{"formula": "10H-ZnS", "sg": "P63mc", "case": "at 3 GPa", "xc": "PBEsol+D3(BJ)", "electron band mass [m_e]": 0.17, "experiment": "ZnS (hexagonal (C6v)) at ambient pressure: electron mass = 0.28 m_e (single crystal)"}
{"formula": "CdNa6I8", "sg": "Fm-3m", "xc": "r²SCAN+D3(BJ)", "electron band mass [m_e]": 0.44}
{"formula": "GaIn4P5", "sg": "Cm", "xc": "DFT (LDA)", "electron band mass [m_e]": 0.06}
{"formula": "AsBN2", "sg": "R3m", "xc": "DFT (LDA)", "remark": "doubtful", "electron band mass [m_e]": 0.81}
{"formula": "AgZn2InSe4", "sg": "I-42m", "case": "at 0.5 GPa", "xc": "DFT-PBE", "electron band mass [m_e]": 0.05}
{"formula": "ReAuO4", "sg": "I41/a", "xc": "DFT (LDA)", "electron band mass [m_e]": 0.52}
{"formula": "PbHfSr2O6", "sg": "Fm-3m", "xc": "DFT (LDA)", "electron band mass [m_e]": 0.33}
{"formula": "Bi3SbS3Te3", "case": "sheet, +1% biaxial strain in its plane", "xc": "PBE+D3", "electron band mass [m_e]": 0.12}
{"formula": "B3Sb2As", "sg": "Imm2", "xc": "DFT-PBEsol", "electron band mass [m_e]": 0.30}
{"formula": "NbTaSc2O8", "sg": "P1", "xc": "DFT-PBEsol", "electron band mass [m_e]": 2.76}
{"formula": "SnHfSr2O6", "sg": "P4/mmm", "xc": "DFT-PBEsol", "electron band mass [m_e]": 0.32}
{"formula": "Zn5CdMg2S8", "sg": "R3m", "xc": "DFT-PBE", "electron band mass [m_e]": 0.18}
{"formula": "SnCdO2", "sg": "Cm", "xc": "DFT-r2SCAN", "electron band mass [m_e]": 0.19}
{"formula": "8H-carborundum", "case": "under uniaxial strain of -4.5% in the [0001] direction, other dimensions fixed", "xc": "r²SCAN+D3(BJ)", "electron band mass [m_e]": 0.38, "experiment": "unstrained SiC (phase not stated): electron mass = 0.6 m_e (mean value)"}
{"formula": "GeSi3O8", "sg": "P-4", "case": "under biaxial strain of +1.6% in the (001) plane", "xc": "DFT-PBEsol", "electron band mass [m_e]": 0.60}
{"formula": "chalcopyrite-type zinc tin diphosphide", "xc": "DFT-r2SCAN", "electron band mass [m_e]": 0.10}